Calculated properties

compound; theory; remark; In height above the topmost atoms of the clean surface [Å]; displacement Δr of In from its nominal lattice site [Å]; nearest In–Ti separation [Å]; Bader charge of the indium atom [e]; maximum relaxation distance of any host atom [Å]
TiN(100) with In in place of one N atom 4.3 Å below the surface; rev-vdW-DF2; run without spin, though it may be magnetic; -4.19; 0.11; 2.36; -0.53; 0.43